PBEsol predicts that Sr2PdLiAs2 in Pmma has a calculated bandgap of 0.00 eV.
WC predicts that Bi2 O6 Se1 in No. 68 (remark: doubtful: it includes the strain energy of another functional's geometry) has a heat of formation of -1.04 eV atom⁻¹.
r2SCAN+D3(BJ) gives Cl5 H1 Si2 in No. 14 (at 1.5 GPa) a hole conductivity effective mass (directional harmonic mean) of 2.349 m_0.
HSE06 gives Ba2PtIrSb2 in P-6m2 (remark: without LO-TO splitting) a highest-frequency Γ mode without LO–TO splitting of 193 cm-1.